DFT results

With WC, we obtain for the (001) surface of LiAlO2 (P41212) (4.7 Å film) a γ_surf of 1.84 J/m².
Calculations on the (0001) face of β-tin nitride (6.9-Å-thick slab) with DFT (LDA) (remark: doubtful: it includes the strain energy of another functional's geometry) yield a γ_surf of 1.46 J/m².
Calculations on the (010) face of ordered Hf0.5Zr0.5N (C2/m, No. 12) (4.8-Å-thick slab) with DFT (PBE) yield a γ_surf of 2.42 J/m².
With MACE-MPA-0+D3(BJ) (machine-learned potential), we obtain for the (001) face of SnZrO4 (I4_1/amd, No. 141) (6.9-Å-thick slab) a γ_surf of 1.73 J/m².
Calculations on the (11-20) surface of HfWC (P3m1) (6.2 Å film) with PW91 (remark: doubtful: it includes the strain energy of another functional's geometry) yield a γ_surf of 3.08 J/m².
With RPBE, we obtain for the (110) surface of antifluorite Li2Se (Fm-3m) (17.0 Å film) (remark: doubtful: it includes the strain energy of another functional's geometry) a γ_surf of 0.44 J/m².
With revPBE, we obtain for the (11-20) surface of Mg3ZnO4 (P3m1) (8.0 Å film) (remark: doubtful: it includes the strain energy of another functional's geometry) a γ_surf of 1.29 J/m².
With DFT (PBE), we obtain for the (110) face of In4Au (Ccce, No. 68) (5.7-Å-thick slab) a γ_surf of 0.41 J/m².